According to DFT (LDA), GaSe, 4 layers, AbbA CaaC AccA CbbC stacking order (stacking sequence read from the bottom up, capital letters denote anions) (remark: not checked against measurements) has an a (fixed at the monolayer value) of 3.706 Å, a potential step (top vacuum minus bottom vacuum) of 0.0 mV and an out-of-plane 2D polarization (positive upward) of 0.000 pC/m.